First-principles data

| crystal | space group | case | method | surface energy σ [J m⁻²] |
|---|---|---|---|---|
| Mg3GeSe4 | P4/nmm | (001) surface | r²SCAN+rVV10 | 0.39 |